First-principles data

Q: What does GGA-PBEsol give for hexagonal tantalum niobium nitride TaNbN2 (P-6, no. 174) (-4.5% strain along [0001], no Poisson relaxation)?
A: The calculated band-gap energy is 0.0 eV.

Task: estimate the HSE06@PBE result for orthorhombic RbLuSeTe (Pmm2, no. 25).
Answer: calculated band-gap energy 2.4 eV

Q: What does GGA-PBE give for orthorhombic lithium nickel vanadate (LiNiVO4) (Cmcm, no. 63) (shear strain of +3.6% between the [010] and [100] directions)?
A: The magnetic moment per atom is 0.3 μ_B/atom.

Task: estimate the DFT-LDA result for a two-dimensional (2D) nanosheet of MgZnPI (in-plane uniaxial ε = +3%, ⊥ shortest lattice translation, other dimensions kept constant).
Answer: ΔE vs. the undeformed cell 6.312 meV per atom and 2D uniaxial stress σ (positive in tension) 1.953 N/m

Q: What does Tersoff (force field) give for rhombohedral SiGe (R-3m, no. 166)?
A: The mean atomic volume is 21 A^3/atom.

Q: What does GGA-PBE give for Pt4GeSi3 (R3m)?
A: The N(E) within ~0.2 eV of EF is 0.215 states/eV per atom.

Task: estimate the DFT-LDA result for Ti2SeS (Pmm2) (+2.4% biaxial strain in the (010) plane).
Answer: ΔE vs. the undeformed cell 15.96 meV per atom and mean in-plane stress σ∥ (positive = tensile) 7.200 GPa

Q: What does GGA-PBE give for monoclinic scandium gallium aluminum nitride ScGaAl2N4 (Cm, no. 8) (under 2.5 GPa pressure)?
A: The directionally averaged hole effective mass (harmonic mean) is 2.191 m0.